According to r²SCAN+rVV10, orthorhombic K2SiP2 [Ibam] (remark: without LO-TO splitting) has an ω_max(Γ) of 489 cm-1.

According to r2SCAN meta-GGA, orthorhombic barium aluminate [Ama2] (remark: without LO-TO splitting) has an ω_max(Γ) of 946 cm-1.

According to r2SCAN meta-GGA, orthorhombic Mg2AlTaN4 [Pmn21] (remark: without LO-TO splitting) has an ω_max(Γ) of 848 cm-1.

According to r²SCAN+rVV10, monoclinic ordered Bi2Te0.5S2.5 [C2/m] (remark: without LO-TO splitting) has an ω_max(Γ) of 284 cm-1.